Computed values

With PBE, we obtain for a two-dimensional crystal of NbSeS a formation energy from the elements of -0.96 eV/atom.

Calculations on SiGe (space group Cm) with PBEsol yield a formation energy from the elements of 0.01 eV/atom.

Calculations on CoAgCu2 (space group Cmmm) with LDA (remark: doubtful: it includes the strain energy of another functional's geometry) yield a formation energy from the elements of 0.35 eV/atom.

With PBEsol, we obtain for LiNbSe3 (space group P4mm) a formation energy from the elements of -0.61 eV/atom.

With PBE, we obtain for PdRuSi (space group Amm2) (remark: doubtful: it includes the strain energy of another functional's geometry) a formation energy from the elements of -0.41 eV/atom.

Calculations on Cd2SeTe (space group P3m1) with PBE yield a formation energy from the elements of -0.52 eV/atom.

With PET-MAD-S 1.6 (machine-learned potential), we obtain for In2Ga2Se3Te (space group P3m1) (remark: doubtful: it includes the strain energy of another functional's geometry) a formation energy from the elements of -0.60 eV/atom.

Calculations on IrCoSi4 (space group R-3m) with SevenNet-l3i5 (machine-learned potential) yield a formation energy from the elements of -0.50 eV/atom.

With PBEsol, we obtain for InLiO (space group P4/mmm) (remark: doubtful: it includes the strain energy of another functional's geometry) a formation energy from the elements of -1.17 eV/atom.

With r2SCAN, we obtain for MgTe3 (space group P-42_1m) (remark: doubtful: it includes the strain energy of another functional's geometry) a formation energy from the elements of -0.30 eV/atom.

With PET-MAD-S 1.6 (machine-learned potential), we obtain for CuAlSSe (space group R3m) a formation energy from the elements of -0.80 eV/atom.

With LDA, we obtain for Co7Si4 (space group P-6m2) (FM) (remark: doubtful: it includes the strain energy of another functional's geometry) a formation energy from the elements of -0.47 eV/atom.

Calculations on LiBiO3 (space group R-3) with PBEsol (remark: doubtful: it includes the strain energy of another functional's geometry) yield a formation energy from the elements of -1.25 eV/atom.

Calculations on WMo3S8 (space group Imm2) with PET-OMat-S+D3(BJ) (machine-learned potential) yield a formation energy from the elements of -1.00 eV/atom.

Calculations on LiScO2 (space group I4_1/amd) with SevenNet-0+D3(BJ) (machine-learned potential) yield a formation energy from the elements of -3.14 eV/atom.

Calculations on HfTi2NiSi4 (space group Pm) with PBE (remark: doubtful: it includes the strain energy of another functional's geometry) yield a formation energy from the elements of -0.54 eV/atom.

Calculations on KI (space group Pm-3m) with r2SCAN yield a formation energy from the elements of -1.78 eV/atom. Experiment gives KI (Fm-3m) a formation enthalpy of -327.9 kJ/mol (298 K).

Calculations on ordered PbS0.5Se0.5 (space group P4/mmm) with r2SCAN yield a formation energy from the elements of -0.68 eV/atom.

Calculations on TiYLu2O6 (space group R32) with PBE (remark: doubtful: it includes the strain energy of another functional's geometry) yield a formation energy from the elements of -3.11 eV/atom.

With PBEsol+D3(BJ), we obtain for Hg3S2Se (space group Cm) (remark: doubtful: it includes the strain energy of another functional's geometry) a formation energy from the elements of -0.21 eV/atom.

With SevenNet-l3i5 (machine-learned potential), we obtain for Cr2PI (space group Pmn2_1) (remark: doubtful) a formation energy from the elements of -0.20 eV/atom.

With PBE, we obtain for ordered PdGe0.25Si0.75 (space group R3) a formation energy from the elements of -0.36 eV/atom.

Calculations on KAgI2 (space group P-3m1) with PBE+D4 yield a formation energy from the elements of -1.00 eV/atom.

Calculations on LaAgGa3 (space group I-4m2) with PBE+D3 yield a formation energy from the elements of -0.58 eV/atom.